Crystal & Space group & Case & Theory & Remark & Result \\
\hline
amorphous Si2N2O with 1.7 NH2, 3.4 OH and 3.4 NH per nm² & - & etch step (*N)(*O)2Si(NH2) + HF(g) → (*O)2SiF(NH2) + *NH (HF breaking the Si-N back bond), at the Si that starts bonded to O at 1.63, O at 1.64, N at 1.71 and N at 1.72 Å, whose 1.72 Å bond breaks, 1.18 nm² cell & r2SCAN+rVV10 & one patch of a glass that a learned potential made; one site of one small amorphous model; the surface is metastable, as it has a lower form & Si-F distance at the transition state (a bond that the reaction forms) 2.10 Å; N-H distance at the transition state (a bond that the reaction forms) 1.28 Å; scissile F–H bond length in the transition structure 1.18 angstrom; scissile Si–N bond length in the transition structure 1.83 angstrom; lower limit of the transition-state imaginary vibrational frequency 858 cm^-1 \\
bare GaN (10-10) substrate & - & C atom (in C8H13Pt; bonded to 3 H and C) of reacted Pt(MeCp)Me3 (split into C8H13Pt (on Ga and N) and CH3 (on Ga)), coverage 1.01 per nm² & HSE06 ΔSCF on r2SCAN+rVV10 geometries & not checked against measurements; other products may be lower & core-level C 1s binding-energy shift (relative to C bonded to 3 H and C in gaseous Pt(MeCp)Me3) -0.57 eV \\
transition state on the gas-phase abstraction pathway from Ga(C2H5)3 + O to Ga(CH3CH)(C2H5)2 + OH & - & triplet path & ωB97X-D3(BJ) & - & imaginary frequency ν‡ (absolute value) 1590 cm^-1; bond length d_Ga–O of the additional bond between the two reacting species 1.87 angstrom; Mayer bond order of the additional Ga–O bond between the two reactants 0.87; bond length d_C–O of the additional bond between the two reacting species 2.38 angstrom; Mayer bond order of the additional C–O bond between the two reactants 0.13; total Hirshfeld charge of the reactant 1 fragment 0.35 e \\
the reaction CH3CH2NHCH3* → CH3CHNHCH3* + H* on Co/Si-terminated CoSi2(110) & - & - & harmonic transition-state theory on RPBE//rev-vdW-DF2 & - & log10 of the rate constant of the forward reaction in s⁻¹ at 200 °C 0.8; log10 of the rate constant of the forward reaction in s⁻¹ at 300 °C 2.8; log10 of the rate constant of the forward reaction in s⁻¹ at 400 °C 4.3; log10(k_rev/s⁻¹) at 300 °C, per site at unit coverages 4.8; common logarithm of the reaction probability per molecule striking the surface from the gas at 300 °C -11.5 \\
O vacancy with added N near the amorphous Al2O3/amorphous InGaZn4O7 interface & - & 0.7 Å into the amorphous Al2O3 from interface 1 & HISS & one site in one model; the same calculation in HSE06 missed its lab check & thermodynamic charge-state transition energy (0/-1) measured from the valence band top of amorphous InGaZn4O7 2.91 eV \\
borophosphosilicate glass (BPSG) with 3 B and 2 P atoms per 14 Si atoms (Si28B6P4O75 cell) & - & reaction Si-O + HBr → Si-Br + H-O of one molecule with one Si-O bond, at one 1.61 Å bond picked as typical, with the attacked Si bonded to 4 O, and the leaving O to 2 Si at an angle of 150° to the bond & rev-vdW-DF2 on r2SCAN+rVV10 geometries & not checked against measurements; the glass is a bond-switching model & insertion energy of the intact molecule from the gas phase to a site beside the bond in the empty glass -0.28 eV \\
Ge-I & - & complex formed by O in an interstitial position and substitutional Bi, net spin 1 μB at charge 0 and 0 μB at charge -1 & HSE06 & one charge is never the lowest (negative U); the pair isn't bound at some charges & mass-weighted atomic displacement between the relaxed 0 and -1 charge states 4.55 amu^½ Å; largest atomic displacement between the 0 and -1 charge states 0.41 angstrom \\
hydroxyl-covered anatase TiO2(001) with a terminal OH density of 4.7 × 10¹⁴ cm⁻² & - & C atom (in C8H20N2Ti; bonded to 2 H, N and C; one of 4 alike) of the adsorbed product of the step O-H* + O-Ti(NEt2)3* → (O)2Ti(NEt2)2* + HNEt2 (earlier: Ti(NEt2)4 binds at O-H and loses NEt2 as HNEt2), coverage 0.78 per nm² & PBEsol ΔSCF on r2SCAN+rVV10 geometries & not checked against measurements; the real surface's full reconstruction is left out; the product may have lower forms & core-level C 1s binding-energy shift (relative to C bonded to 2 H, N and C in gaseous Ti(NEt2)4) 0.32 eV \\
the reaction WCl5(g) + 5 HI(g) → W(s) + 5/2 I2(g) + 5 HCl(g) & - & - & ωB97M(2) with measured sublimation enthalpies & the same calculation in ωB97M-V missed its lab check & reaction enthalpy ΔH at T = 298 K 0.72 eV \\
amorphous In-Ga-Zn oxide (In:Ga:Zn = 1:2:1) & - & Ga atom (neighbours O at 1.84, 1.92 and 1.93 Å; nearest metal Ga at 2.85 Å; 3.09 Å from the defect) with the most spin in its sphere at an O vacancy holding one H (charge 0; as H on metal; the missing O was bonded to 1 In and 2 Ga; nearest metals Ga at 1.8 Å, Ga at 2.3 Å, Ga at 3.1 Å, In at 3.4 Å and Ga at 3.5 Å) & HSE06 on r2SCAN geometries & not checked against measurements; a learned potential made the glass; this method's Ga and In couplings were 30 to 70% too small in two measured radicals; the isotropic part lacks core polarization; this form is never the stable one in HSE06 & isotropic hyperfine parameter for ⁶⁹Ga 4143 MHz; ⁶⁹Ga principal hyperfine coupling (smallest in magnitude) 4061 MHz; ⁶⁹Ga hyperfine tensor eigenvalue of second-largest magnitude 4061 MHz; principal value of A(⁶⁹Ga) with the largest magnitude 4308 MHz \\
m-ZrO2 & - & complex formed by a Si substitutional on Zr and a Mg substitutional on Zr, charge -1, spin 1/2, about C1 symmetry, nucleus: O with 3 Zr at 2.06 to 2.18 Å, 2.51 Å from the atom with the most spin & r2SCAN on HSE06 geometries & this charge is never the stable one; in a test radical the isotropic part was over 25% off the all-electron value & ¹⁷O isotropic hyperfine coupling constant -21.5 MHz; ¹⁷O anisotropic hfi parameter (A∥ − a)/2 -17.0 MHz \\
HfZrO4 & No. 7 & complex formed by H in an interstitial position and a Ta substitutional on Hf, net spin 1 μB at charge +1 and 0 μB at charge 0, in a metastable form at charge +1 & HSE06 & one charge is never the lowest (negative U); a lower electronic state was found; such energies were too low in their lab check & E_opt (vertical), electron photoionization to the conduction band from charge 0 5.00 eV \\